[r2SCAN] rhombohedral CaCuH (space group R-3m): formation enthalpy = -0.28 eV/atom
[r2SCAN] tetragonal Rb₂AlH₅ (space group P4/mmm): formation enthalpy = -0.31 eV/atom
[r2SCAN] monoclinic Cs₉Mo₆Re₅O₄₀ (space group P2), no spin: formation enthalpy = -2.11 eV/atom
[r2SCAN] orthorhombic CaLa₅Al₂ (space group Amm2): formation enthalpy = -0.22 eV/atom
[r2SCAN] hexagonal RbHTe (space group P6₃mc): formation enthalpy = -0.61 eV/atom
[r2SCAN] tetragonal SrPd₂Si₂ (space group I4/mmm): formation enthalpy = -0.76 eV/atom
[r2SCAN] hexagonal AgMgO₂ (space group P6₃/mmc): formation enthalpy = -1.38 eV/atom
[r2SCAN] rhombohedral ZrTiNb₆ (space group R-3m): formation enthalpy = 0.07 eV/atom
[r2SCAN+rVV10] monoclinic Na₂TiS₃ (space group C2/m): formation enthalpy = -1.52 eV/atom
[r2SCAN] LaLuAl2O6 (space group Pmc21): formation enthalpy = -3.57 eV/atom
[r2SCAN] orthorhombic ScTcB₂ (space group Amm2): formation enthalpy = -0.70 eV/atom
[r2SCAN+rVV10] orthorhombic BaAuAs (space group Cmcm): formation enthalpy = -0.99 eV/atom